Simulation summary

Calculations on CuCeBaTeS2 in Cmcm with r2SCAN+rVV10 yield a NN Cu–S separation of 2.33 Å, a NN Cu–Te separation of 2.65 Å, a NN Ce–S separation of 2.87 Å and a NN Ba–S separation of 3.18 Å.
With r2SCAN+rVV10, we obtain for KAg2Zn2Cl7 in R32 a me* (∥ ab) of 0.44 m_e and an electron effective mass along c of 0.67 m_e.